Calculated properties

compound & symmetry & theory & remark & result \\
\hline
LaMnPN & P4/nmm & r2SCAN & - & volumetric mass density 6.62 g/cm^3; ΔE vs. competing phases 16 meV per atom; E$_{coh}$ per atom 5.07 eV/atom; density of states at the Fermi level 0.12 per eV per atom \\
GeF$_4$ & I-43m & r²SCAN+D4 & - & lattice energy U$_L$ 49.3 kJ/mol \\
Re$_3$PN & Cmcm & r2SCAN & - & net magnetization 0.00 μB/atom \\
BaHf(BO3)2 & R-3m & r2SCAN & - & volumetric mass density 5.54 g/cm^3; ΔE vs. competing phases 8 meV per atom; E$_{coh}$ per atom 6.98 eV/atom \\
YMn3O6 & Pban & r2SCAN & - & volume 11.4 Å³/atom \\
BaLu$_2$MgO$_5$ & Immm & r2SCAN & - & net magnetization 0.00 μB/atom \\
Ni(ClO$_2$)Cl$_2$ & Pc & r²SCAN+U & - & volumetric mass density 2.78 g/cm^3; ΔE vs. competing phases 72 meV per atom \\
KCr$_3$S$_5$ & C2/m & PBE & - & maximum magnetic moment on an individual atom 2.51 Bohr magnetons; magnetisation μ$_{0M}$ 0.00 T; energy gain of the FM state over the most stable alternative spin configuration -50 meV per magnetic atom \\
Ba2Fe2O5 & P4/mmm & r²SCAN+U & - & E$_{form}$ -2.32 eV/atom \\
Ba$_2$LaOsO$_6$ & C2/m & r2SCAN & - & E$_{form}$ -2.68 eV/atom \\
LaFeCoSi$_2$ & I-4m2 & r2SCAN & - & maximum magnetic moment on an individual atom 1.42 Bohr magnetons; magnetisation μ$_{0M}$ 0.00 T; spin polarization ratio at the Fermi energy (absolute value) 0.0 % \\
Rb$_2$UO$_4$ & I4/mmm & PBE & - & net magnetization 0.00 μB/atom \\
KNiBrCl$_2$ & P4/mmm & r²SCAN+U+rVV10 & - & maximum magnetic moment on an individual atom 1.61 Bohr magnetons; magnetisation μ$_{0M}$ 0.00 T; energy gain of the FM state over the most stable alternative spin configuration -154 meV per magnetic atom \\
Mg$_2$CoF$_6$ & P4$_2$/mnm & r²SCAN+U & the magnetic order is undecided & maximum magnetic moment on an individual atom 2.65 Bohr magnetons; magnetisation μ$_{0M}$ 0.35 T; energy gain of the FM state over the most stable alternative spin configuration 0.0 meV per magnetic atom \\
Tl$_2$ZnSnTe$_4$ & I-42m & r²SCAN+rVV10 & - & volumetric mass density 7.26 g/cm^3; ΔE vs. competing phases -3 meV per atom; E$_{coh}$ per atom 2.86 eV/atom \\
LuFeNi2B2 & Cmmm & r2SCAN & - & net magnetization 0.00 μB/atom \\
CaLu2O2F4 & P-3m1 & HSE06 & - & theoretical E$_g$^dir 7.04 eV; volumetric mass density 7.15 g/cm^3; ΔE vs. competing phases 27 meV per atom \\
LiC$_3$I & P3 & r²SCAN+rVV10 & - & E$_{form}$ -0.51 eV/atom \\
Hg2Ni3F15 & P1 & r²SCAN+U & - & E$_{form}$ -1.61 eV/atom \\
Y6NiI10 & P-1 & r²SCAN+rVV10 & - & reaction energy for release of solid iodine 2.30 eV per I atom; weight loss as iodine in the first decomposition step 34.1 % \\
CaNiSi$_3$ & Cmmm & r2SCAN & - & net magnetization 0.00 μB/atom \\
NiFeCl$_4$ & Imma & r²SCAN+rVV10 & - & maximum magnetic moment on an individual atom 3.53 Bohr magnetons; magnetisation μ$_{0M}$ 0.00 T \\
Ba$_4$Fe$_3$ZrO$_{12}$ & Im-3 & r2SCAN & - & volume 13.0 Å³/atom \\
Y$_2$Fe$_3$Ga$_3$Se$_{12}$ & P6$_3$ & r2SCAN & - & theoretical band gap 0.35 eV \\
KCoN & P4$_2$/mmc & r2SCAN & - & volume 19.0 Å³/atom \\
ThNi$_2$Al$_3$ & P6/mmm & r2SCAN & - & net magnetization 0.00 μB/atom \\
MoF$_4$ & Cmmm & r²SCAN+U & - & E$_{form}$ -2.61 eV/atom \\
Li$_2$GeSe$_2$S & Cmc2$_1$ & r²SCAN+rVV10 & - & volume 22.3 Å³/atom \\
Na$_5$Sn$_2$ & R-3m & r2SCAN & - & volume 26.9 Å³/atom \\
MnFeGe & Pnma & r2SCAN & - & maximum magnetic moment on an individual atom 3.37 Bohr magnetons; magnetisation μ$_{0M}$ 1.58 T; spin polarization ratio at the Fermi energy (absolute value) 8 %; energy gain of the FM state over the most stable alternative spin configuration 99.6 meV per magnetic atom \\
Li$_2$CoF$_5$ & C2/c & r²SCAN+U & - & theoretical E$_g$^dir 2.55 eV \\
AgPdO$_3$ & R-3 & PBEsol & - & net magnetization 0.00 μB/atom \\